DFT results

## Rh (space group Fm3̄m), (111) cleavage through a layer of substitutional Au on Rh sites, 4.0 Au per nm² or 1 per 4 primitive cells of the plane, neutral cell, cut between atomic planes 2.19 Å apart
PBEsol on rescaled r²SCAN geometries results
remark: the same calculation in r2SCAN missed its lab check; may be of another magnetic state
change in the relaxed work of separation per Au atom (its segregation energy from the crystal to the new surface, negative if it embrittles): -1.08 eV
relative change in the relaxed work of separation (from the pure crystal's): -14.3 %

## Mo(CO)₆* dissociation to Mo(CO)₅* + CO* on CO-precovered Mo(110) (9.1 CO nm⁻²), 1.75 nm² cell
harmonic transition-state theory on optB88-vdW//rev-vdW-DF2 results
remark: the same calculation in rev-vdW-DF2 missed its lab check on clean surfaces' barriers; any barrier to entering the layer is left out; may be too fast, as any rise to the separated fragments isn't counted
log10 of the reaction probability per collision from the gas (300 °C, if the layer doesn't block it): 0.0

## alpha-quartz SiO2 (space group P3221), Hf on Si's site next to interstitial Na, net spin 1 μB at charge 0 and 0 μB at charge -1
r²SCAN results
remark: one charge is never the lowest (negative U); one vibration describes it poorly; from an extrapolated curve; such barriers missed their lab check, and real ones can be far lower
classical capture barrier from the configuration-coordinate curves (electron capture at charge 0): 0.94 eV
Marcus capture barrier (electron capture at charge 0): 0.13 eV
Marcus capture barrier (hole capture at charge -1): 0.44 eV

## K on Zr's site in amorphous Zr41Si11N48, mean over sites
r²SCAN results
remark: not checked against measurements; a learned potential made the glass; only 2 sites gave a value; sites were chosen for an easy hop of the host's atom
binding energy to a neighbouring Zr vacancy (positive if they attract): -0.16 eV
barrier to hop into a neighbouring Zr vacancy: 0.69 eV
activation energy of the vacancy hop relative to Zr's own (barrier difference less binding): -1.48 eV

## interstitial H near the interface of amorphous Al2O3 on SnO(001), 0.4 Å into the amorphous Al2O3 from interface 1, bonded to 1 O at charge +1, bonded to 1 Sn at charge -1
r²SCAN+rVV10 results
remark: one site in one model; shallow levels aren't counted
stable charge across the gap of SnO: 1 e

## interstitial O near the interface of Al2O3 on Al0.25Ga0.75N(0001), 0.5 Å into the Al0.25Ga0.75N from interface 1, the Ga face, (0001), of Al0.25Ga0.75N against Al2O3, bonded to 1 Al + 3 Ga at charge +2, bonded to 1 Al + 2 Ga at charge -2
HSE06 results
remark: one site in one model; the defect moves or rebonds away from this site
net spin moment (charge state +2): 2 μB
length of the O atom's shortest bond, to Al (charge state +2): 1.879 Å
intrinsic atomic orbital (IAO) charge of the O atom (charge state +2): -0.74 e
largest Hirshfeld spin of one atom, on N (charge state +2): 0.78 μB

## PtAl₂ (space group Fm3̄m), Cr atom occupying an Al lattice site, rich limits set by the pure elements or spontaneous vacancies, ignoring other compounds
RPBE on r²SCAN geometries results
remark: not checked against measurements
solution energy (Pt-rich, Cr from bulk Cr): 0.32 eV
solution energy (Al-rich, Cr from bulk Cr): 1.63 eV

## the gas-phase protolysis Pt(CH3)2(cod) + CH3CH2OH → Pt(CH3CH2O)(CH3)(cod) + CH4, cod: 1,5-cyclooctadiene
PW6B95-D3(BJ)//ωB97X-D3(BJ) results
remark: the same calculation in ωB97M-V missed its lab check on transition metals' reaction enthalpies
reaction enthalpy at 298 K: -33.7 kJ/mol

## InP, S in an interstitial position, in the lowest form on its migration path
PBEsol results
remark: the same calculation in r2SCAN missed its lab check
relaxation volume (charge 0): 20.7 Å³

## elementary step CNH₂* → NH₂* + C* on CoSi₂(110) with mixed Co/Si termination
harmonic transition-state theory on rev-vdW-DF2 results
remark: this method missed its lab check on barriers
log10 of the forward rate constant in s⁻¹ (200 °C): -2.7
log10 of the forward rate constant in s⁻¹ (300 °C): -0.1
log10 of the forward rate constant in s⁻¹ (400 °C): 1.8
log10 of the backward rate constant in s⁻¹ (300 °C, per site at unit coverages): -2.8

## cubic diamond (C), substitutional Cd, net spin 2 μB at charge 0 and 1 μB at charge -1
HSE06 results
remark: such values missed their lab check
emission width at 0 K (electron capture at charge 0): 0.18 eV
emission width at 0 K (hole capture at charge -1): 0.18 eV

## oxygen vacancy close to the Si(001)–SiO₂ interface in structural model 3, 5.7 Å into the amorphous SiO2 from interface 1, total charge 0, reaction: Si-Si + a free H atom → Si• + H-Si, or a bridge of H
r²SCAN+rVV10 results
remark: one path at one site in one model; the start is hardly a minimum; not checked against measurements
energy of the initial state relative to the neutral site alone and a free H atom: -0.16 eV

## diffusion of the pair of substitutional Cl and a vacancy on Al sites along the coincidence interface of Al-terminated θ-CuAl2(001) with O-terminated α-quartz SiO2(0001), matched at 3:5 surface cells, rotated by 15°, SiO2 strained by 3.5% and -0.4%
RPBE results
remark: the same calculation in r2SCAN missed its lab check; an idealized interface
segregation energy from the same defect in bulk CuAl2 (negative if bound): -3.42 eV

## adsorbate-free Ta(110) surface, ordered monolayer of the alkyne C8H6 (R-C≡CH → RCC* + ½ H2, R = phenyl), 5.21 molecules per nm², 2 per cell
r²SCAN+rVV10 on rev-vdW-DF2 geometries results
remark: not checked against measurements
reaction energy per molecule (from the uncoated surface and the gas, negative if favourable): -4.26 eV
work function of the uncoated surface: 5.00 eV

## a-InGaZnO₄ terminated by OH at an areal density of 6.9 nm⁻², band of the wag of SiH2 bonded to N and O (mixed with the scissor of SiH2 bonded to N and O; one mode per cell) at the reacting site before the step O-SiH2(NEt2)* + H2O → O-SiH2(OH)* + HNEt2 (earlier: SiH2(NEt2)2 binds at O-H and loses NEt2 as HNEt2), 1.2 nm² cell
PBEsol results
remark: not checked against measurements; one small patch, and a learned potential made the glass; rough, from few k-points
infrared intensity (per cell, summed over both in-plane directions): 50 km/mol

## GaAs (space group F4̄3m), ordered substitutional alloy with Si occupying 1/8 of the Ga sites, neutral Ga7SiAs8 cell of symmetry F-43m, in shear on (111) along [11-2], other stresses relaxed
PBEsol results
remark: not checked against measurements; another distortion may set in much earlier; earlier instabilities weren't tested
ideal shear strength (first peak of the true stress): 4.09 GPa
engineering shear strain at the peak stress: 35 %
change in the ideal shear strength from the pure host's: -18.8 %

## bare Ru(0001), band of the C-H stretch of CH3 bonded to N (the 3rd highest in wavenumber of 3 such; one mode per cell) at the reacting site after the step SiMe3* → SiMe2* + Me* (earlier: SiMe3(NMe2) dissociates at its bond to NMe2), 1.0 nm² cell
r²SCAN+rVV10 results
remark: such values missed their lab check in r2SCAN+rVV10; the product may have lower forms
harmonic wavenumber: 2790 cm-1
anharmonic wavenumber (Morse estimate): 2623 cm-1
harmonic wavenumber with D in place of H: 2028 cm-1

## proton bound to O at the head-to-tail 90° domain wall on (101) in tetragonal PbTiO3, charge +1, defect at (0, 0.5, 0.5) of the non-polar parent's cell, one defect per 89 Å² of wall
r²SCAN+rVV10 results
remark: not checked against measurements; a lower bound
barrier for the same area of wall without the defect: 0.043 eV

## interstitial H in amorphous In-Ga-Zn-O with an In:Ga:Zn atomic ratio of 1:1:2, 162-atom sample no. 3
DD-PBE0 + transition-state theory with r²SCAN prefactors results
remark: a learned potential made the glass; the activation energy is too high, to judge by measurements
log10 of the defect's diffusivity in cm²/s (charge +1, at 100 °C): -14.2
log10 of the defect's diffusivity in cm²/s (charge +1, at 200 °C): -11.6
log10 of the defect's diffusivity in cm²/s (charge +1, at 300 °C): -9.9
log10 of the defect's diffusivity in cm²/s (charge +1, at 400 °C): -8.7

## p(2×2) asymmetric-dimer phase of clean Si₀.₅Ge₀.₅(100), Cl atom (bonded to Si of the surface; one of 2 alike) of reacted Cl2 (split into 2 × Cl (on Si)), coverage 0.82 per nm²
r²SCAN ΔSCF on r²SCAN+rVV10 geometries results
remark: not checked against measurements; one random arrangement of the alloy; other products may be lower
core-level Cl 2p3/2 binding-energy shift (relative to Cl bonded to Cl in gaseous Cl2): -4.30 eV
initial-state part of the Cl 2p3/2 shift (relative to Cl bonded to Cl in gaseous Cl2): -1.68 eV
final-state (screening) part of the Cl 2p3/2 shift (relative to Cl bonded to Cl in gaseous Cl2): -2.62 eV

## an adlayer of atomic O on Al/Ru-terminated RuAl(110), 1.01 nm² cell
RPBE//rev-vdW-DF2 results
remark: not checked against measurements; the surface itself rearranges
mean formation energy per adsorbate (9.9 per nm², against O2(g)): -2.62 eV
mean formation energy per adsorbate (11.8 per nm², against O2(g)): -2.59 eV

## ordered Hf₀.₅Zr₀.₅O₂ (space group Pc), O self-interstitial, net spin 1 μB at charge +1 and 0 μB at charge 0
DD-r²SCAN results
remark: one charge is never the lowest (negative U); such values missed their lab check
relaxation energy (charge +1, from the geometry of charge 0): 1.11 eV
Huang Rhys factor (charge +1, from the geometry of charge 0): 28
effective phonon energy (charge +1, along the +1/0 configuration coordinate): 34 meV
relaxation energy (charge 0, from the geometry of charge +1): 1.37 eV
Huang Rhys factor (charge 0, from the geometry of charge +1): 34
effective phonon energy (charge 0, along the +1/0 configuration coordinate): 35 meV

## α-TeO₂ (space group P4₁2₁2), Pt atom occupying a Te lattice site
HSE06 results
emission width at 300 K (electron capture at charge -1): 0.69 eV

## elementary step CH₂CHCO* + O* → CHCHCO* + OH* on Ni(111)
optB88-vdW//rev-vdW-DF2 results
remark: not checked against measurements
reaction energy (each species adsorbed separately): 0.06 eV

## amorphous 1:2:1 indium-gallium-zinc oxide, Ga atom (neighbours O at 1.83, 1.84, 1.87 and 1.92 Å; nearest metal In at 3.09 Å; 3.19 Å from the defect) at an O vacancy (charge +2; the missing O was bonded to 1 In, 2 Ga and 1 Zn; nearest metals In at 2.2 Å, Ga at 2.3 Å, Ga at 2.3 Å, Zn at 2.4 Å and Ga at 3.2 Å)
r²SCAN ΔSCF results
remark: not checked against measurements; a learned potential made the glass; includes a lasting rearrangement of the glass; without the cell's charged background, about 0.2 eV higher per unit of positive charge
core-level Ga 2p binding-energy shift (relative to its element's mean in the defect-free film): 0.62 eV

## AlH₃(ads) → AlH₂(ads) + H(ads) on Al-terminated D023-ZrAl₃(110)
rev-vdW-DF2 results
remark: this method puts whole depositions too far uphill
reaction energy (each species adsorbed separately): 0.17 eV

## amorphous InGaO_x (In/Ga = 1/5), In atom (bonded to 5 O at 2.10 to 2.40 Å), defect-free, quenched sample 4
LAK on r²SCAN geometries results
remark: such values missed their lab check, which had only other elements; a learned potential made the glass
quadrupole coupling C_Q of ¹¹⁵In: 204 MHz

## AlAs (F-43m) with Be on 3.12% of the Al sites (6.8×10²⁰ cm⁻³), periodic array of neutral dopants, at the undoped r2SCAN lattice, no spin-orbit coupling
r²SCAN results
remark: the same calculation in HSE06 missed its lab check
computed change in the band gap on doping (between the host-like band edges): -0.016 eV

## reactant complex of the gas-phase ligand exchange Mo((CH3)3CN)2(N(CH3)2)2 + SiH2Cl2 → Mo((CH3)3CN)2(N(CH3)2)Cl + SiH2ClN(CH3)2, singlet
r²SCAN-D4//ωB97X-D3(BJ) results
remark: not checked against measurements
enthalpy at 298 K relative to the separated reactants: -26.5 kJ/mol

## AlHMe2 adsorbed on bare monoclinic HfO2(-111), coverage 0.76 per nm², intact
ωB97M-V//r²SCAN+rVV10 results
remark: not checked against measurements; counts from the monomer, though the vapour can be largely dimers
adsorption energy (negative if bound): -2.82 eV

## clean W(110) surface after addition of 4.7 H/nm², recoil ejection of W from the surface, kick along the outward normal to the W atom, which has 10 W-W and 2 W-H bonds to the surface and lies 1.11 Å below the highest atom, 0.85 nm² cell at 0 K, one trajectory after a recoil of 11.54 eV
r²SCAN molecular dynamics results
magnetic moment within the W's atomic spheres (at 16.19 fs): 0.00 μB
magnetic moment within the W's atomic spheres (at 31.59 fs): 1.38 μB
magnetic moment within the W's atomic spheres (at 49.19 fs): 2.05 μB
magnetic moment within the W's atomic spheres (at 68.99 fs): 2.85 μB
magnetic moment within the W's atomic spheres (at 93.19 fs): 3.66 μB
magnetic moment within the W's atomic spheres (at 123.84 fs): 4.15 μB

## three-coordinated Si defect (2 × Si, 1 × O neighbors) near the interface of Si(001) with HfO₂, 0.6 Å into the Si from interface 2, the lower (001) face of Si against HfO2, total charge 0, reaction: Si• + H2O → Si-OH + H
RPBE results
remark: one path at one site in one model; the released atom ends up bonded, not free; the start was held apart, and is no minimum; the path dips below its start; not checked against measurements
energy of the initial state relative to the neutral dangling bond alone and H2O in the gas: 0.45 eV